Calculated properties

* RuCl(CO)2* → Ru(CO)2* + Cl* on Ru(0001): harmonic transition-state theory on rev-vdW-DF2 (remark: this method missed its lab check on barriers) decadic logarithm of the forward rate coefficient in s⁻¹ at 200 °C 11.8, decadic logarithm of the forward rate coefficient in s⁻¹ at 300 °C 11.9, decadic logarithm of the forward rate coefficient in s⁻¹ at 400 °C 12.0, log10 of the reverse rate constant in s⁻¹ at 300 °C, per site at unit coverages 8.3